Computed values

With DFT-PBEsol, we obtain for a neutral S-site vacancy in rhombohedral ordered Cd0.5Hg0.5S0.5Te0.5 in R3m, #160 (28-atom cell, chemical potentials of the pure elements) (remark: doubtful) a ΔE_f of 1.59 eV.
Calculations on a neutral Cd-site vacancy (site 2 of 2) in rhombohedral ordered CdTe0.75Se0.25 in R3m, #160 (32-atom supercell at -3% equibiaxial strain parallel to (111), pure elements as reservoirs) with SevenNet-l3i5 (machine-learned potential) yield a ΔE_f of 0.96 eV.
Calculations on neutral interstitial H in monoclinic Ba3P4 in Cc, #9 (supercell of 28 atoms, under phosphorus-rich conditions) with LAK (remark: doubtful: it includes the strain energy of another functional's geometry) yield a ΔE_f of 0.82 eV.
With DFT (LDA), we obtain for a neutral N vacancy (site 4 of 8) in SiGe5N8 in Pm (28-atom cell, from the pure elements) (remark: doubtful: it includes the strain energy of another functional's geometry) a ΔE_f of 2.98 eV.
With r2SCAN+SOC, we obtain for a neutral Hf-site vacancy in tetragonal ordered Zr0.5Ti0.5HfCN in P4/mmm, #123 (32-atom cell, chemical potentials of the pure elements) (remark: doubtful: it includes the strain energy of another functional's geometry) a ΔE_f of 6.48 eV.
With DFT (LDA), we obtain for a neutral O-site vacancy (site 3 of 3) in θ-aluminium oxide in C2/m, #12 (supercell of 30 atoms, under oxygen-rich conditions) (remark: doubtful: it includes the strain energy of another functional's geometry) a ΔE_f of 7.53 eV.
With DFT (r2SCAN), we obtain for a neutral O-site vacancy (site 2 of 6) in orthorhombic WReO6 in Cmmm, #65 (24-atom cell, chemical potentials of the pure elements) a ΔE_f of 4.18 eV.
With DFT-PBEsol, we obtain for a neutral Y-site vacancy (site 2 of 2) in triclinic YScAlN3 in P1, #1 (24-atom cell, chemical potentials of the pure elements) (remark: doubtful: it relaxed to a cell whose proportions differ from the given one's by over 8%) a ΔE_f of 8.33 eV.
Calculations on a neutral Mg-on-Sb antisite in orthorhombic Mg6GaSb in Pmm2, #25 (32-atom cell, chemical potentials of the pure elements) with rSCAN (remark: doubtful: it includes the strain energy of another functional's geometry) yield a ΔE_f of 0.50 eV.
With optB88-vdW, we obtain for a neutral As-on-In antisite (site 1 of 5) in monoclinic In5AlAs6 in Cm, #8 (36-atom cell, chemical potentials of the pure elements) (remark: doubtful: it includes the strain energy of another functional's geometry) a ΔE_f of 1.56 eV.
With SevenNet-l3i5 (machine-learned potential), we obtain for a neutral Sn-on-Ge antisite in tetragonal La4InSnGe4 in P4/m, #83 (30-atom cell, chemical potentials of the pure elements) a ΔE_f of 0.28 eV.
With TPSS, we obtain for a neutral Si-site vacancy in hexagonal CuGa2SiN4 in P-6m2, #187 (32-atom cell, chemical potentials of the pure elements) (remark: doubtful: it includes the strain energy of another functional's geometry) a ΔE_f of 7.85 eV.
Calculations on a neutral Mg-on-Zn antisite (site 1 of 4) in monoclinic ordered Mg0.2Zn0.8O in Cm, #8 (30-atom cell, chemical potentials of the pure elements) with MACE-MPA-0 (machine-learned potential) yield a ΔE_f of -2.39 eV.
Calculations on a neutral Ge-site vacancy in orthorhombic RuGeS in Pmn21, #31 (24-atom cell, chemical potentials of the pure elements) with DFT (r2SCAN) yield a ΔE_f of 3.17 eV.
With DFT (r2SCAN), we obtain for a neutral S-site vacancy in tetragonal TaSTe in I-4m2, #119 (24-atom cell, chemical potentials of the pure elements) a ΔE_f of 3.74 eV.
Calculations on a neutral Hg-on-Zn antisite (site 1 of 3) in monoclinic ordered Mg0.2Hg0.2Zn0.6S in Cm, #8 (30-atom cell, chemical potentials of the pure elements) with SevenNet-l3i5 (machine-learned potential) yield a ΔE_f of 1.42 eV.
With DFT-PBE, we obtain for a neutral Si vacancy (site 3 of 4) in type-VIII clathrate elemental silicon (46-atom cell, chemical potentials of the pure elements) (remark: doubtful) a ΔE_f of 3.65 eV.
Calculations on a neutral B-site vacancy in orthorhombic boron nitride in Fmm2, #42 (supercell of 24 atoms, under nitrogen-rich conditions) with DFT (LDA) (remark: doubtful: it includes the strain energy of another functional's geometry) yield a ΔE_f of 7.47 eV.
With DFT (LDA), we obtain for the neutral O self-interstitial in rutile-type iridium dioxide (supercell of 24 atoms, under iridium-rich conditions) (remark: doubtful: it includes the strain energy of another functional's geometry) a ΔE_f of 4.34 eV.
Calculations on a neutral P-site vacancy (site 2 of 3) in orthorhombic B3Al3P5As in Pmm2, #25 (24-atom cell, chemical potentials of the pure elements) with DFT-PBE yield a ΔE_f of 2.94 eV.
With DFT-PBEsol, we obtain for a neutral Li-site vacancy in rhombohedral LN in R3c, #161 (40-atom cell, chemical potentials of the pure elements) (remark: doubtful: it includes the strain energy of another functional's geometry) a ΔE_f of 5.18 eV.
With DFT (r2SCAN), we obtain for a neutral Ti vacancy (next to 2 Ge, 4 Si and 6 Ti) in WTi3Si3Ge in Pm (32-atom cell, from the pure elements) a ΔE_f of 2.73 eV.
With DFT (LDA), we obtain for a neutral Ru-site vacancy in rhombohedral RuCuAl4 in R-3m, #166 (24-atom cell, chemical potentials of the pure elements) (remark: doubtful: it includes the strain energy of another functional's geometry) a ΔE_f of 1.52 eV.
Calculations on a neutral Sb-site vacancy (site 3 of 5) in triclinic BiSb5S4Te5 in P1, #1 (30-atom cell, chemical potentials of the pure elements) with PET-OMat-S (machine-learned potential) (remark: doubtful: it includes the strain energy of another functional's geometry) yield a ΔE_f of 1.57 eV.